Calculated properties

## monoclinic HfO2 (P21/c), F on O's site next to Zr on Hf's site, charge -1, on the O site with 3 Hf at 2.04 to 2.14 Å
DFT (r2SCAN) results
remark: such values missed their lab check, which had only other elements; the frozen core may make Hf's shifts 10 to 20% too large
Hf 4f binding energy shift relative to defect-free bulk in the initial-state approximation (single atom 2.7 Å from the defect centre): 0.04 eV
Hf 4f binding energy shift relative to defect-free bulk in the initial-state approximation (single atom 3.2 Å from the defect centre): 0.22 eV
Hf 4f binding energy shift relative to defect-free bulk in the initial-state approximation (single atom 3.7 Å from the defect centre): -0.34 eV
Hf 4f binding energy shift relative to defect-free bulk in the initial-state approximation (single atom 3.8 Å from the defect centre): -0.45 eV
Hf 4f binding energy shift relative to defect-free bulk in the initial-state approximation (single atom 4.0 Å from the defect centre): -0.58 eV
Hf 4f binding energy shift relative to defect-free bulk in the initial-state approximation (single atom 4.2 Å from the defect centre): -0.80 eV